First-principles data

LaCu2Sn2 (P4/nmm), (001) facet by r²SCAN (remark: on the La side of (001), next to La, at a higher saddle than the lowest, with the bond at 1.81 Å) -> DFT-r2SCAN transition-state energy for bond cleavage in CO2 -0.78 eV
SmGaSb2 (C222_1), (131) facet by r²SCAN (remark: on the Ga side of (131), C nearest to Ga, O to Sm, at a higher saddle than the lowest, with the bond at 1.22 Å) -> DFT-r2SCAN transition-state energy for bond cleavage in CO2 0.14 eV
ZrFe6Sn6 (P6/mmm), (0001) facet by r²SCAN (remark: on (0001), C nearest to Sn, O to Fe, at a higher saddle than the lowest, with the bond at 1.24 Å) -> DFT-r2SCAN transition-state energy for bond cleavage in CO2 1.09 eV
Ca3Cu4Sn4 (Immm), (121) facet by r²SCAN (remark: on (121), C next to Cu, O to Ca, at a higher saddle than the lowest, with the bond at 1.89 Å) -> DFT-r2SCAN transition-state energy for bond cleavage in CO2 -0.01 eV